At the DFT-r2SCAN level, neutral Kr in an interstitial position in ZrPd12Bi3 (#123) (32 atoms/cell) shows a maximum host-atom displacement of 0.922 angstrom.
At the DFT-r2SCAN level, a neutral Sr self-interstitial in SrMg2Sn2 (#129) (30 atoms/cell) shows a maximum host-atom displacement of 1.289 angstrom.
According to DFT-r2SCAN, a neutral Ti self-interstitial in Ba2TiNbO6 (#123) (30 atoms/cell) has a maximum host-atom displacement of 0.464 angstrom.
At the DFT-r2SCAN level, a neutral B interstitial in Ba3Cu4P4 (P-3m1) (33-atom cell) shows a maximum host-atom displacement of 1.716 angstrom.
At the DFT-r2SCAN level, neutral O in an interstitial position in MnFe3B4 (#25) (32 atoms/cell) shows a maximum host-atom displacement of 0.212 angstrom.
According to DFT-r2SCAN, a neutral Li interstitial in Rb2MgMnF6 (Fm-3m) (40-atom cell) has a maximum host-atom displacement of 0.353 angstrom.
According to DFT-PBEsol, a neutral Ge self-interstitial in Ge7SSe5Te (#8) (42 atoms/cell) has a maximum host-atom displacement of 0.708 angstrom.
According to DFT-HSE06, a neutral Ge self-interstitial in ordered Sn0.5Ge0.5O2 (#12) (36 atoms/cell) has a maximum host-atom displacement of 3.056 angstrom.
At the DFT-r2SCAN level, a neutral Mg self-interstitial in Mg2ZnGa9 (#123) (24 atoms/cell) shows a maximum host-atom displacement of 4.076 angstrom.
According to DFT-r2SCAN, the neutral Zr vacancy (14-fold site) in Zr6MnIn2 (#189) (27 atoms/cell) has a maximum host-atom displacement of 0.365 angstrom.
At the DFT-r2SCAN level, neutral H in an interstitial position in SrLaAg2Ge2 (#164) (24 atoms/cell) shows a maximum host-atom displacement of 0.114 angstrom.
At the DFT-r2SCAN level, a neutral Ta self-interstitial in TaNbSi3C5 (#156) (40 atoms/cell) shows a maximum host-atom displacement of 1.564 angstrom.
At the DFT-r2SCAN level, neutral O in an interstitial position in ordered GaP0.8Sb0.2 (#82) (30 atoms/cell) shows a maximum host-atom displacement of 0.470 angstrom.
At the DFT-r2SCAN level, neutral H in an interstitial position in SnGe6 (#166) (42 atoms/cell) shows a maximum host-atom displacement of 0.448 angstrom.
According to DFT-r2SCAN, the neutral Al vacancy (4-fold site) in ordered Ga1.5Al0.5NP (#1) (32 atoms/cell) has a maximum host-atom displacement of 1.042 angstrom.
According to DFT-PBEsol, a neutral Cu interstitial in Ca2Pb (Pnma) (24-atom cell) has a maximum host-atom displacement of 0.540 angstrom.